First-principles data

Calculations on monoclinic ordered MgTe₀.₅S₂.₅ (C2/c, No. 15) with MS2 yield an electronic density of states near the Fermi level (within about 0.4 eV) of 0.140 states/eV per atom.
With PET-OMat-S (machine-learned potential), we obtain for Ni2AuSn (F-43m) a lowest optical phonon frequency at Γ (imaginary shown as negative) of 109.1 cm⁻¹.